Calculated properties

Formula  Symmetry  System  Functional  Remark  Result
trigonal Co3Pd2Ge3  #156  -  HSE  -  electronic DOS in a window of about ±0.2 eV centered on the Fermi energy 0.315 states/eV per atom; electron spin polarization in an energy window around EF -51.30 %; highest spin magnetic moment among all atomic sites 1.991 Bohr magnetons
tetragonal ScAuPd  #123  -  optB88-vdW  -  electronic DOS in a window of about ±0.2 eV centered on the Fermi energy 0.573 states/eV per atom
tetragonal MnPt2PdCo2  #99  -  rVV10  -  electronic DOS in a window of about ±0.2 eV centered on the Fermi energy 1.277 states/eV per atom; electron spin polarization in an energy window around EF 6.46 %; Hill shear modulus 66.76 GPa; aggregate Young's modulus Y (VRH) 174.8 GPa; elastic modulus C11 280.3 GPa; elastic modulus C12 49.09 GPa
cubic Sr2FeCrSe6  #225  -  GGA-PBEsol  -  electronic DOS in a window of about ±0.2 eV centered on the Fermi energy 0.931 states/eV per atom; electron spin polarization in an energy window around EF 15.28 %; highest spin magnetic moment among all atomic sites 2.789 Bohr magnetons
PdCo2Pt5Ni2  P2/m  -2% uniaxial strain along [100]  r²SCAN  -  electronic DOS in a window of about ±0.2 eV centered on the Fermi energy 0.835 states/eV per atom; electron spin polarization in an energy window around EF -52.14 %; highest spin magnetic moment among all atomic sites 2.200 Bohr magnetons; energy difference ΔE with respect to the unstrained lattice 4.692 meV atom⁻¹; axial stress under uniaxial loading (tensile positive) -5.648 GPa
tetragonal Sc2ZrTiCo4  #123  (100) plane strained biaxially by +3.6%, remaining dimensions unchanged  r²SCAN  doubtful  electronic DOS in a window of about ±0.2 eV centered on the Fermi energy 0.402 states/eV per atom; electron spin polarization in an energy window around EF 60.89 %; highest spin magnetic moment among all atomic sites 1.403 Bohr magnetons; energy difference ΔE with respect to the unstrained lattice 33.14 meV atom⁻¹; ⟨σ∥⟩ (tension positive) 8.952 GPa
tetragonal FeNiAl2  #123  -  DFT-LDA  -  electronic DOS in a window of about ±0.2 eV centered on the Fermi energy 0.543 states/eV per atom; ⟨vF⟩ 3.178 10⁵ m/s
cubic AgPd4Sn  #216  -  GGA-PBEsol  -  electronic DOS in a window of about ±0.2 eV centered on the Fermi energy 0.582 states/eV per atom; Hill shear modulus 34.01 GPa; aggregate Young's modulus Y (VRH) 94.69 GPa; elastic modulus C11 178.0 GPa; elastic modulus C12 130.3 GPa; elastic modulus C44 43.13 GPa
monoclinic NbPtS2Se2  #6  -  rev-vdW-DF2  -  electronic DOS in a window of about ±0.2 eV centered on the Fermi energy 0.521 states/eV per atom
SnCdS2  P-3m1  on the lattice of SnHgS2  MVS  -  electronic DOS in a window of about ±0.2 eV centered on the Fermi energy 0.203 states/eV per atom; ⟨vF⟩ 4.655 10⁵ m/s
hexagonal Ti4PbSb  #187  -  optB88-vdW  -  electronic DOS in a window of about ±0.2 eV centered on the Fermi energy 1.175 states/eV per atom
Ta4W  I4/m  -  WC  -  electronic DOS in a window of about ±0.2 eV centered on the Fermi energy 1.076 states/eV per atom
hexagonal ZrScC4  #191  -  HSE  -  electronic DOS in a window of about ±0.2 eV centered on the Fermi energy 0.227 states/eV per atom; Hill shear modulus 123.5 GPa; aggregate Young's modulus Y (VRH) 321.6 GPa; elastic modulus C11 478.9 GPa; elastic modulus C12 230.0 GPa; elastic modulus C13 185.6 GPa
tetragonal LiFeS2  #141  -  GGA-PBEsol  -  electronic DOS in a window of about ±0.2 eV centered on the Fermi energy 0.832 states/eV per atom; electron spin polarization in an energy window around EF -66.12 %; highest spin magnetic moment among all atomic sites 2.295 Bohr magnetons
HfZrB2  P4/mmm  on the lattice of HfZrC2  DFT-LDA  -  electronic DOS in a window of about ±0.2 eV centered on the Fermi energy 0.511 states/eV per atom; ⟨vF⟩ 6.973 10⁵ m/s
YGa4  P21/m  -  DFT-LDA  -  electronic DOS in a window of about ±0.2 eV centered on the Fermi energy 0.254 states/eV per atom
tetragonal Ta7Mo  #123  (001) plane strained biaxially by +2%, remaining dimensions unchanged  r²SCAN  -  electronic DOS in a window of about ±0.2 eV centered on the Fermi energy 1.239 states/eV per atom; ⟨σ∥⟩ (tension positive) 8.280 GPa
tetragonal CdCu4S5  #82  with the lattice vectors of MnCu4S5  DFT-LDA  -  electronic DOS in a window of about ±0.2 eV centered on the Fermi energy 0.675 states/eV per atom
orthorhombic ordered VSi0.5Ge0.5  #26  -  r²SCAN  -  electronic DOS in a window of about ±0.2 eV centered on the Fermi energy 0.270 states/eV per atom; electron spin polarization in an energy window around EF 4.15 %; highest spin magnetic moment among all atomic sites 1.024 Bohr magnetons
rhombohedral Nb3Ru4In  #166  (0001) biaxial strain, ε = +0.75%  r2SCAN+D3(BJ)-ATM  -  electronic DOS in a window of about ±0.2 eV centered on the Fermi energy 1.012 states/eV per atom; energy difference ΔE with respect to the unstrained lattice 2.121 meV atom⁻¹; ⟨σ∥⟩ (tension positive) 2.686 GPa
CoTi2S4  C2/m  -  GFN1-xTB (tight binding)  doubtful: it relaxed to a cell whose proportions differ from the given one's by over 8%  electronic DOS in a window of about ±0.2 eV centered on the Fermi energy 1.908 states/eV per atom
Y5OSe4  I4/m  -  HSE  -  electronic DOS in a window of about ±0.2 eV centered on the Fermi energy 0.458 states/eV per atom
Ni2AuAgSn4  P2/m  -  BEEF-vdW  -  electronic DOS in a window of about ±0.2 eV centered on the Fermi energy 0.466 states/eV per atom
monoclinic PtV2S6  #12  uniaxially strained by +2% along [010]  HSE06+D3(BJ)  -  electronic DOS in a window of about ±0.2 eV centered on the Fermi energy 0.144 states/eV per atom